Simulation summary

[r2SCAN on r2SCAN+rVV10 geometries] hydroxylated wurtzite ZnO(0001), with 5.6 bridging OH per nm², C atom (bonded to H and 2 C; one of 3 alike) of intact adsorbed pyridine, coverage 0.92 per nm² (remark: the slab has an unscreened polarization field; a bond of the surface opens): Bader effective charge of carbon in the ground state = 0.00 e, range of initial-state C 1s core-level shifts among like atoms (max − min) = 0.32 eV
[r2SCAN on r2SCAN+rVV10 geometries] OH-terminated α-cristobalite SiO₂(101) bearing 4.9 single Si–OH groups per square nanometer, C atom (in a molecule with no bond to the surface; bonded to 3 H and Si) of intact adsorbed SiMe(OMe)3, at a coverage of 0.61/nm²: Bader effective charge of carbon in the ground state = -0.83 e, final-state Bader charge of C, including the core-hole charge = -1.40 e, increase in the adsorbate's Bader electron population with the core hole (an overestimate of the charge transfer) = 0.05